DFT results

Q: What does r2SCAN+U give for Ni3ZrO5 (P-1)?
A: The energy of formation is -2.05 eV per atom.

Task: estimate the r2SCAN+rVV10 result for CaMg3Hg2Bi4 (P2/m).
Answer: energy of formation -0.28 eV per atom

Q: What does r²SCAN give for NaLi3N (Fd-3m)?
A: The density is 1.22 g/cm³, the energy above competing phases is 221 meV/atom, the cohesive energy is 2.26 eV/atom and the states at Fermi level is 0.01 per eV per atom.

Task: estimate the the RPA on formation and cohesion (on r2SCAN's orbitals) result for YCoSi2 (R-3m).
Answer: cohesive energy by the RPA 5.07 eV per atom